{"compound": "orthorhombic Co2CuGeSn", "space_group": "#51", "method": "DFT (PBEsol)", "K_0 [GPa]": 165}
{"compound": "monoclinic B2Cu2SSe3", "space_group": "#5", "method": "DFT (r2SCAN)", "K_0 [GPa]": 103}
{"compound": "orthorhombic Cu5SbY12", "space_group": "#71", "method": "DFT (r2SCAN)", "K_0 [GPa]": 56}
{"compound": "Hf3SnC", "space_group": "Cmcm", "method": "r2SCAN+rVV10", "K_0 [GPa]": 149}